compound & symmetry & system & functional & remark & result \\
\hline
PtNi$_2$Si$_3$(11$\bar{2}$0) surface & R3m & d$_{slab}$ = 3.7 Å & MS0 & - & DOS within ~0.2 eV of E$_F$ 0.623 states/eV per atom \\
Ru$_2$NiCu & P4/mmm & - & DFT (PBEsol) & - & DOS within ~0.2 eV of E$_F$ 1.147 states/eV per atom; mean Fermi velocity ⟨v$_F$⟩ 3.281 10⁵ m/s; Voigt–Reuss–Hill shear modulus 93.76 GPa; Young's modulus (Voigt–Reuss–Hill average) 251.2 GPa; single-crystal elastic constant C11 355.7 GPa; single-crystal elastic constant C12 250.0 GPa \\
Ti$_6$Bi$_2$N & - & thin film exposing the (0001) face, thickness ≈ 14 Å, indices referred to the ordered cell, Sc substituted for the outermost Bi & BEEF-vdW & doubtful: the cells may be in different spin or electronic states, so their differences needn't come from the stated change & DOS within ~0.2 eV of E$_F$ 1.317 states/eV per atom \\
Y$_4$Rh$_2$Au(10$\bar{1}$1) surface & R$\bar{3}$m & d$_{slab}$ = 12.4 Å & r2SCAN+SOC & - & DOS within ~0.2 eV of E$_F$ 0.720 states/eV per atom \\
ScPdAg & Cmcm & - & MS-B86bl & - & DOS within ~0.2 eV of E$_F$ 0.464 states/eV per atom \\
Mg$_2$Sc$_3$Pd$_4$ & - & thin film exposing the (0001) face, thickness ≈ 9 Å, indices referred to the ordered cell, Zr substituted for the outermost Sc & DFT (r2SCAN) & - & DOS within ~0.2 eV of E$_F$ 0.857 states/eV per atom \\
LaC$_8$(10$\bar{1}$1) surface & P6/mmm & d$_{slab}$ = 12.7 Å & MGGAC & - & DOS within ~0.2 eV of E$_F$ 0.163 states/eV per atom \\
Pd$_8$Al$_2$Sb(1 0 0) surface & C2/m & d$_{slab}$ = 13.2 Å & r2SCAN+SOC & - & DOS within ~0.2 eV of E$_F$ 0.375 states/eV per atom \\
Ga3Bi & P63/mmc & - & OFR2 & doubtful & DOS within ~0.2 eV of E$_F$ 0.367 states/eV per atom \\
Nb5Bi & Cmmm & (100) surface, 6.9 Å film & rMS-RPBEl & doubtful & DOS within ~0.2 eV of E$_F$ 0.914 states/eV per atom \\
WRh(1 1 0) surface & P4/mmm & d$_{slab}$ = 9.7 Å & r2SCAN+rVV10 & - & DOS within ~0.2 eV of E$_F$ 0.810 states/eV per atom \\
trinickel phosphide(0 0 1) surface & Cmcm & d$_{slab}$ = 6.6 Å & DFT-LDA & - & DOS within ~0.2 eV of E$_F$ 0.731 states/eV per atom \\